Simulation summary

When substitutional Nb at the Al site of the Σ5 (310)[001] symmetric tilt grain boundary in CsCl-type RhAl (solute on the roomiest Al site, 0.84 nm² of boundary per solute atom) is calculated with r2SCAN meta-GGA (remark: not checked against measurements), the segregation energy relative to a substitutional site in bulk RhAl (negative = favorable segregation) is -1.13 eV.

When O diffusion along the Σ5 (001) twist grain boundary in bcc Mo is calculated with r2SCAN meta-GGA (remark: this method missed its lab check; the path in the bulk is nearly flat, and its top is unsure), the change in diffusion activation energy from bulk to boundary (direction of lowest activation energy) is 1.03 eV and the Ea,gb(min) − Ea,bulk + ΔE_seg is -1.67 eV.